First-principles data

[r2SCAN+rVV10] a 3-atom Pt cluster on monolayer MoSe2, unreacted with the surface (remark: this method missed its lab check): flat-lying to heaped or upright conversion energy = -0.57 eV
[rev-vdW-DF2] Mn_4 cluster on a 1T-HfS₂ monolayer, unreacted with the surface (remark: the same calculation in r2SCAN+rVV10 missed its lab check; its magnetic state differs between methods; the flat form isn't level): flat-lying to heaped or upright conversion energy = 0.13 eV
[rev-vdW-DF2] Nb 6-mer on clean Si(100) reconstructed p(2×2) with buckled dimers, unreacted with the surface (remark: the same calculation in r2SCAN+rVV10 missed its lab check; an atom lies within the surface; rests on an intact structure that is metastable against reacting with the surface; the flat form isn't level): flat-lying to heaped or upright conversion energy = 0.24 eV
[HSE06+D3(BJ)//r2SCAN+rVV10] a 2-atom Au cluster on bare InP(110), unreacted with the surface (remark: the same calculation in r2SCAN+rVV10 missed its lab check): flat-lying to heaped or upright conversion energy = 1.69 eV
[r2SCAN+rVV10] 2-atom Cu cluster on the bare m-WO₃(001) surface, unreacted with the surface (remark: this method missed its lab check; the two forms lie at unlike depths, so it's no preference of shape): flat-lying to heaped or upright conversion energy = 2.20 eV
[GGA-PBEsol] a 6-atom Mg cluster on bare TaC(100), unreacted with the surface (remark: the same calculation in r2SCAN+rVV10 missed its lab check; a larger cell may hold a lower, longer shape): flat-lying to heaped or upright conversion energy = 1.28 eV
[rev-vdW-DF2] cluster of 5 Re atoms on a 1L h-BN sheet, unreacted with the surface (remark: the same calculation in r2SCAN+rVV10 missed its lab check; the program warned about an electronic state; the flat form may be barely stable, or a saddle): flat-lying to heaped or upright conversion energy = -2.74 eV
[HSE06+D3(BJ)//r2SCAN+rVV10] Ti_6 cluster supported on a MoTe₂ monolayer, unreacted with the surface (remark: the same calculation in r2SCAN+rVV10 missed its lab check; the program warned about an electronic state; the flat form isn't level): flat-lying to heaped or upright conversion energy = -1.31 eV
[r2SCAN+rVV10] Mn_5/RuAl(110) (clean surface), unreacted with the surface (remark: this method missed its lab check; the slab's magnetism may be an artefact): flat-lying to heaped or upright conversion energy = 2.00 eV
[HSE06+D3(BJ)//r2SCAN+rVV10] Bi_2 cluster on a 1T-SnS₂ monolayer, unreacted with the surface (remark: the same calculation in r2SCAN+rVV10 missed its lab check): flat-lying to heaped or upright conversion energy = 0.20 eV
[rev-vdW-DF2] a 3-atom Fe cluster on bare rutile TiO2(110), unreacted with the surface (remark: the same calculation in r2SCAN+rVV10 missed its lab check; depends on the slab's thickness): flat-lying to heaped or upright conversion energy = 0.43 eV
[HSE06+D3(BJ)//r2SCAN+rVV10] a 6-atom Nb cluster on bare wurtzite ZnO(10-10), unreacted with the surface (remark: the same calculation in r2SCAN+rVV10 missed its lab check; a larger cell may hold a lower, longer shape; rests on an intact structure that is metastable against reacting with the surface; the program warned about an electronic state; the flat form isn't level): flat-lying to heaped or upright conversion energy = 0.32 eV
[rev-vdW-DF2] cluster of 2 palladium atoms on a silanized, (101)-oriented α-cristobalite SiO₂ substrate with 2.4 trimethylsilyloxy and 2.4 OH groups per square nanometre, unreacted with the surface (remark: the same calculation in r2SCAN+rVV10 missed its lab check; may include a change of the surface itself; an atom lies within the surface; rests on an intact structure that is metastable against reacting with the surface): flat-lying to heaped or upright conversion energy = 0.39 eV
[GGA-PBEsol] 3-atom Re cluster on bare β-Mo₂N(001), unreacted with the surface (remark: the same calculation in r2SCAN+rVV10 missed its lab check; rests on an intact structure that is metastable against reacting with the surface; the heaped form may be barely stable, or a saddle): flat-lying to heaped or upright conversion energy = 1.80 eV
[r2SCAN+rVV10] Re4/Rh(111), unreacted with the surface (remark: this method missed its lab check; the slab's magnetism may be an artefact): flat-lying to heaped or upright conversion energy = 1.22 eV
[GGA-PBEsol] Co_5/AlN(10-10) (clean surface), unreacted with the surface (remark: the same calculation in r2SCAN+rVV10 missed its lab check): flat-lying to heaped or upright conversion energy = 0.56 eV
[r2SCAN+rVV10] a 3-atom Mg cluster on TiN(111), with a full layer of F in the places of the next N, unreacted with the surface (remark: this method missed its lab check; an idealized termination): flat-lying to heaped or upright conversion energy = -0.16 eV
[RPBE] In_4/RuO₂(110) (clean surface), unreacted with the surface (remark: the same calculation in r2SCAN+rVV10 missed its lab check; the slab's magnetism may be an artefact): flat-lying to heaped or upright conversion energy = 0.37 eV
[GGA-PBEsol] Pt_2 cluster on a 1T-PtSe₂ monolayer, unreacted with the surface (remark: the same calculation in r2SCAN+rVV10 missed its lab check; rests on an intact structure that is metastable against reacting with the surface): flat-lying to heaped or upright conversion energy = 1.34 eV
[GGA-PBEsol] a 5-atom Au cluster on hydroxylated monoclinic HfO2(-111), with 2.3 terminal OH and 2.3 bridging OH per nm², unreacted with the surface (remark: the same calculation in r2SCAN+rVV10 missed its lab check): flat-lying to heaped or upright conversion energy = 0.06 eV
[r2SCAN+rVV10] 6-atom Sn cluster on a free-standing MoS₂ monolayer with 1/16 of the top-layer S atoms removed, unreacted with the surface (remark: this method missed its lab check; the flat form isn't level): flat-lying to heaped or upright conversion energy = -0.91 eV
[r2SCAN+rVV10] 5-atom Mo cluster on the bare m-ZrO₂(-111) surface, unreacted with the surface (remark: this method missed its lab check): flat-lying to heaped or upright conversion energy = -0.86 eV
[r2SCAN+rVV10] Re4 cluster adsorbed on the bare WC(0001) surface with W termination, unreacted with the surface (remark: this method missed its lab check): flat-lying to heaped or upright conversion energy = 1.77 eV
[rev-vdW-DF2] Mg_4/MgO(100) (clean surface), unreacted with the surface (remark: the same calculation in r2SCAN+rVV10 missed its lab check; a larger cell may hold a lower, longer shape): flat-lying to heaped or upright conversion energy = -0.43 eV